DFT results

compound & theory & remark & enthalpy of reaction at 298 K [eV] \\
\hline
the reaction Mo(N(CH3)2)4(g) + 8/3 SiH4(g) → Mo(s) + 8/3 SiH3N(CH3)2(g) + 2/3 N2(g) + 8/3 CH4(g) & ωB97M(2) with measured sublimation enthalpies & the same calculation in ωB97M-V missed its lab check & -4.71 \\
reaction Rh(EtCp)(CO)2(g) + 7 O2(g) → Rh(s) + 7 CO2(g) + 2 CO(g) + 9/2 H2(g) & ωB97M(2) with measured sublimation enthalpies & the same calculation in ωB97M-V missed its lab check & -27.76 \\
reaction IrCl(CO)3(g) + 1/2 H2(g) → Ir(s) + 3 CO(g) + HCl(g) & CCSD(T) with measured sublimation enthalpies & - & 1.29 \\
the reaction 5/2 AlH3(N(CH3)3)(g) + 1/2 [RuF5]2(g) → Ru(s) + 5/2 AlHF2(g) + 5/2 N(CH3)3(g) + 5/2 H2(g) & ωB97M(2) with measured sublimation enthalpies & the same calculation in ωB97M-V missed its lab check & -9.82 \\